Compound  Symmetry  System  Functional  Remark  Result
CuNb2O6  -  (100) film, about 11 Å thick (on the ordered crystal's own axes)  DFT (PBEsol)  not the ground state  largest spin moment on one atom 0.592 μB
La2Bi2O4IBr3  I4mm  -  evGW0@r2SCAN  -  computed band gap 3.43 eV
Sc2PdAg  Fm-3m  (110) surface, 9.4 Å film  rev-vdW-DF2  doubtful: it includes the strain energy of another functional's geometry  surface energy 1.32 J/m2
NpAs$_2$ (100) surface  P4/nmm  9.8 Å film  HSE06 hybrid DFT  doubtful: it includes the strain energy of another functional's geometry  surface energy 1.27 J/m2
GaPtSr  P-6m2  Si$_{Ga}$, 1 in 8  SCAN  -  density of states within about 0.4 eV of the Fermi level 0.607 states/eV per atom
Sn$_2$Hf$_2$S$_5$Se$_3$  P3m1  I$_{S}$ (site 4 of 5), 1 in 15  HSE06+D3(BJ)  doubtful  computed widest gap near the Fermi level 1.088 eV
AuPdPt$_2$Mg$_4$ (10-10) surface  R-3m  6.5 Å film  r2SCAN meta-GGA  -  density of states within about 0.2 eV of the Fermi level 0.306 states/eV per atom
Zn$_4$Mg$_5$  I4/mmm  -  PET-MAD-S 1.6 (machine-learned potential)  -  lowest optical phonon at the zone centre (negative if imaginary) 44.40 cm⁻¹
BaSrCuSi2O7  P21  -  r2SCAN+D4  -  volume 14.4 Å³/atom
PtIr$_3$  P4/mmm  Pd$_{Pt}$, 1 in 8  r2SCAN meta-GGA  -  density of states within about 0.4 eV of the Fermi level 1.018 states/eV per atom
RbNa2H3  Immm  neutral H interstitial, 30-atom cell  r2SCAN meta-GGA  -  largest shift of a host atom 1.026 Å
LaHI$_2$  -  two-dimensional structure  DFT (PBEsol)  -  ionization potential 6.38 eV
Bi$_2$Ag$_2$PbCa  Cm  -  WC  doubtful: it includes the strain energy of another functional's geometry  energy of mixing from CaAgBi and PbAgBi in the P63mc structure 5.413 meV/atom
Al$_9$Cu$_2$Pt$_4$  P-1  V$_{Al}^{×}$ (next to 6 Al and 5 Pt), 30-atom cell, from the pure elements  MACE-MPA-0 (machine-learned potential)  -  formation energy 2.13 eV
AuCo$_3$N  Pm-3m  V$_{Co}^{×}$, 35-atom cell, from the pure elements  r2SCAN meta-GGA  -  formation energy 0.67 eV
VMo4  R-3m  (0001) surface, 17.9 Å film  vdW-DF3-opt2  doubtful: it includes the strain energy of another functional's geometry  surface energy 3.47 J/m2
Sn$_2$Ge$_2$STe$_3$  R3m  Al$_{Sn}$ (3-fold site), 1 in 8  HSE06 hybrid DFT  doubtful: it includes the strain energy of another functional's geometry  substitution energy -0.09 eV
SiGe (001) surface  Pmma  16.6 Å film, hydrogen-capped  DFT (PBEsol)  -  electron affinity 3.84 eV
RhSr$_2$BaO$_5$  Immm  -  PBEsol+DMFT  -  largest lasting moment of a d shell in the paramagnet 0.527 μB; largest instantaneous moment of a d shell 1.387 μB; mass enhancement of the quasiparticles 1.587
Al$_2$InNi$_3$ (110) surface  P4/mmm  4.1 Å film  GAM  -  work function 4.45 eV
AlIn$_2$BSb$_4$  Amm2  -  r2SCAN meta-GGA  -  density of states within about 0.4 eV of the Fermi level 0.075 states/eV per atom
CrNb$_2$Ta$_2$N$_5$ (110) surface  I4mm  8.6 Å film  HSE06 hybrid DFT  not the ground state  magnetic moment 0.27 μB/atom
MgPt3  Cmmm  Ag substituting for Pt (next to 4 Mg and 8 Pt), 2.78% Ag  r2SCAN+SOC  -  density of states within about 0.4 eV of the Fermi level 0.610 states/eV per atom
MnTl$_2$SiSe$_4$ (100) surface  I-42m  7.9 Å film  r2SCAN+rVV10  not the ground state  largest spin moment on one atom 4.471 μB